compound  space group  theory  formation energy [eV per atom]
C16H14ClNO  P21  r2SCAN+rVV10  -0.03